{"compound": "CaRhH₇", "space_group": "No. 8", "system": "gap: HSE06", "method": "the Bethe-Salpeter equation (on r2SCAN's bands)", "binding energy of the lowest singlet exciton by the Bethe-Salpeter equation [eV]": 0.888, "height of the first bright exciton above the lowest singlet [meV]": 0.000, "total oscillator strength of the first bright exciton [per nm³]": 0.44, "best-polarised oscillator strength of the first bright exciton [per nm³]": 1.3, "height of the lowest singlet exciton above the lowest triplet [meV]": 323.4}
{"compound": "tetragonal PTO", "space_group": "No. 99", "method": "r2SCAN+rVV10", "Fröhlich coupling α of the electrons": 2.33, "binding of the electrons' large polaron [meV]": 158.5, "Fröhlich coupling α of the holes": 1.53, "binding of the holes' large polaron [meV]": 104.0, "static permittivity behind the polarons": 69.0, "mean energy of the longitudinal polar phonons [meV]": 67}
{"compound": "TiNb2", "space_group": "Cmcm", "method": "r²SCAN", "largest atomic moment [μB]": 0.54, "magnetisation [T]": 0.15, "size of the spin polarisation at Fermi level [%]": 6, "lead of parallel spins over the best other order [meV per magnetic atom]": 5.2}
{"compound": "demicheleite-(I) (bismuth sulfide iodide)", "method": "r2SCAN+rVV10", "lowest optical vibration [cm⁻¹]": 27, "highest vibration at Γ, with the longitudinal shift [cm⁻¹]": 299}
{"compound": "SrCaGa6", "space_group": "I-4m2", "method": "r2SCAN+rVV10", "net magnetic moment [μB per atom]": 0.00}
{"compound": "ScRhCu₃Zn", "space_group": "No. 160", "method": "r²SCAN", "net magnetic moment [μB per atom]": 0.00}
{"compound": "12R-lead(II) iodide", "method": "HSE", "theoretical band gap [eV]": 2.92, "measured": "PbI2 (hexagonal, P-3m1): band gap 2.3 eV (300 K, direct)"}
{"compound": "NbC₂O₄", "space_group": "No. 2", "method": "r2SCAN+rVV10", "formation energy [eV per atom]": -1.62}
{"compound": "Cs₂SnBiAs", "space_group": "No. 46", "method": "r²SCAN", "volume [Å³ per atom]": 45.9}
{"compound": "RbTa(BO₃)₂", "space_group": "No. 148", "method": "r²SCAN", "volume [Å³ per atom]": 13.2}
{"compound": "thorium nitride iodide", "space_group": "No. 166", "method": "r2SCAN+rVV10", "volume [Å³ per atom]": 26.3}
{"compound": "CuHS", "space_group": "No. 31", "method": "HSE", "theoretical band gap [eV]": 2.40}